| crystal | system | functional | remark | areal net Bader charge density of the lower NiSi2 slab [e/nm²] | Q_Bader/A of the TiN [e/nm²] | upper-NiSi2 net Bader charge per unit area [e/nm²] |
|---|---|---|---|---|---|---|
| Si-terminated fluorite NiSi2(111) / 7 atomic planes of N-terminated rock-salt TiN(111) / Si-terminated fluorite NiSi2(111) junction | listed from the bottom up, matched at 7:12:7 surface cells, strained by up to 1.9%, each crystal's close-packed rows turned from the last one's by 11° then 11°, the two leads aligned | DFT (r2SCAN) | an idealized interface | 11.0 | -22.0 | 11.0 |